DFT results

At the r2SCAN+rVV10 level, a neutral molybdenum-site vacancy (VMo) in KMo2AgC2 (space group P-6m2) (24-atom cell) shows a density of states within about 0.4 eV of the Fermi level of 0.528 states/eV per atom. At the optB88-vdW level, the (001) surface of rock-salt HfN (space group Fm-3m) (15.9 Å film) (remark: doubtful: it includes the strain energy of another functional's geometry) shows a surface energy of 1.9 J/m2. According to RPBE+D3, BiSbSeTe2 (space group R3m) (remark: doubtful: the gap is so narrow that the bands may be inverted) has a mean electron effective mass of 0.08 m_e. At the r2SCAN+rVV10 level, a sheet of 2H-WTe2 (space group P63/mmc) (2 layers) shows a mean electron effective mass of 0.30 m_e. As measured, CdSe (α, P63mc) has a formation enthalpy of -141.9 kJ/mol (298.15 K, from vapour pressure at 813-1013 K, Knudsen effusion). According to optB88-vdW, cubic CdSe (space group F-43m) (remark: doubtful: it includes the strain energy of another functional's geometry) has a formation energy of -0.6 eV/atom. According to PBEsol, the (100) surface of CsAgF3 (space group I4/mcm) (12.6 Å film) has a density of states within about 0.2 eV of the Fermi level of 0.218 states/eV per atom. At the HSE06@PBE level, the (100) surface of MgZn2Te3 (space group Imm2) (8.7 Å film) shows an ionization energy of 5.9 eV. According to PBE+D3(BJ), a free-standing 2D crystal of ε-InSe (space group P-6m2) (2 layers) has an ionization energy of 5.7 eV. According to r²SCAN, a neutral Al vacancy (site 2 of 2) in In2GaAl2P5 (space group Cm) (30-atom cell) has a mean outward shift of the defect site's first shell of neighbours of 0.056 Å and a largest shift of a host atom of 0.094 Å. According to r2SCAN+D3(BJ), Ge substituting for C in a sheet of C (1 in 32) has an electron affinity of 4.2 eV. At the r²SCAN level, ordered Sc0.25In0.75N (space group Pm-3m) shows a bulk modulus of 192 GPa. At the PW91 level, the (001) surface of InBi (space group P4/nmm) (9.7 Å film) (remark: doubtful: it includes the strain energy of another functional's geometry) shows a surface energy of 0.2 J/m2. At the PBEsol level, quartz-type GeO2(0001) (13.3 Å film) shows an ionization energy of 8.3 eV. In the lab, CoFe (Pm-3m) shows an ordered moment of 3.05 μB (ordered CsCl type, for Fe, approximate). At the r²SCAN level, B2 CoFe (space group Pm-3m) shows a largest spin moment on one atom of 3.044 μB. At the PBEsol+D3(BJ) level, a germanium dopant on a silicon site (GeSi) (site 2 of 2) in ordered MgSn0.25Si0.75N2 (space group C2) (1 in 6) shows a calculated widest gap near the Fermi level of 2.767 eV and a calculated gap between filled and empty levels of 2.767 eV. At the vdW-DF-C09 level, K4AgAuSbAs (space group Cm) shows a mean electron effective mass of 0.33 m_e. Experimentally, SrF2 (Fm-3m) has an ionisation energy of 10.96 eV (printed as work function, counted from valence band top). At the PBE level, fluorite-type SrF2(111) (6.8 Å film) shows an ionization energy of 7.6 eV. At the PBEsol level, ordered NbPSe0.25S0.75 (space group C2) shows a volume of 16 Å³/atom. At the PET-OMAD-S (machine-learned potential) level, Cs2SnBrCl2I3 (space group Cm) shows a volume of 39 Å³/atom. At the LDA level, a neutral Zn vacancy in Ca2ZnN2 (space group I4/mmm) (25-atom cell, from the pure elements) (remark: doubtful: it includes the strain energy of another functional's geometry) shows a formation energy of 3.8 eV. According to PET-MAD-S 1.6 (machine-learned potential), a silicon dopant on a boron site (SiB) in WB4 (space group Immm) (under +1.5% of biaxial strain in the (001) plane, 1 in 32) has a substitution energy of 1.3 eV. At the vdW-DF2 level, Cu2Sb-type MnAlGe(100) (space group P4/nmm) (3.9 Å film) (remark: doubtful: it includes the strain energy of another functional's geometry) shows a surface energy of 1.0 J/m2. According to PBEsol, Cu2NiSn (space group Pmmn) has a density of states within about 0.2 eV of the Fermi level of 0.416 states/eV per atom. At the PET-OMAD-S (machine-learned potential) level, ordered Sr0.5Ca0.5Si2 (space group P2/c) shows a transverse speed of sound in a polycrystal of 3.426 km/s and an elastic Debye temperature of 409.9 K.